formula & space group & theory & volume [Å³ per atom] \\
\hline
In2HfTe4 & P-3m1, #164 & r²SCAN+rVV10 & 33.6 \\
indium molybdate & C2/c, #15 & r2SCAN & 12.8 \\